Simulation summary

Compound & Symmetry & Case & Functional & Remark & Result \\
\hline
MoSe2 & - & sheet, two layers, turned 180°, Se over Mo & GGA-PBE & - & E_vac − E_CBM 3.97 eV \\
α-ZrSi & - & - & r²SCAN & doubtful: the average over energy may be far from the value at the Fermi level itself, and can even change the other way & density of states N(E) averaged over approximately EF ± 0.4 eV 0.278 states/eV per atom \\
GaInSSe & - & sheet, parallel bilayer, Se-on-Ga stacking & GLLB-SC & - & calculated Eg 2.15 eV \\
WSSe & - & sheet, 180°-twisted bilayer, Se-on-W stacking & HSE06@PBE & doubtful & IP 5.87 eV \\
SnSiGe₂ & No. 156 & - & GGA-PBEsol & - & enthalpy of formation 0.09 eV atom⁻¹ \\
tungsten telluride WTe₂ & - & sheet, 180°-twisted bilayer with Te in the hollow position & GGA-PBE & - & IP 4.68 eV \\
ZnSiN₂ & No. 156 & - & GGA-PBEsol & - & a 3.044 angstrom; lattice constant c 5.210 angstrom; mass density 4.826 g/cm3; average nearest-neighbour interatomic distance 1.781 angstrom; mean interatomic distance between zinc and its 4 nearest neighbouring atoms 1.974 angstrom \\
cobalt nickel germanide CoNiGe₄ & No. 166 & - & GGA-PBEsol & - & density of states N(E) averaged over approximately EF ± 0.4 eV 0.360 states/eV per atom \\